DFT results

Task: estimate the PBEsol ΔSCF on r2SCAN+rVV10 geometries result for a surface O atom (bonded to H and Si, and to Al of the adsorbate; donating an H bond to O; 0.1 Å below the adsorbate-free surface's top heavy atom) beside the adsorbed product of the step O-AlMe(OiPr)* + NH3 → O-Al(NH2)(OiPr)* + CH4 (earlier: AlMe2(OiPr) monomer binds at O-H and loses Me as CH4) on α-cristobalite SiO2(101) slab with single (Q3) silanols at a coverage of 4.9 nm⁻² (adsorbed at a surface density of 0.61 × 10¹⁴ per cm²) (remark: its lab check passed, but had no case like this; the product may have lower forms).
Answer: core-level O 1s binding energy (from the vacuum level of the adsorbate-free surface, calibrated to one measured line) 539.86 eV and core-level O 1s binding-energy shift (relative to the substrate's own line) 1.92 eV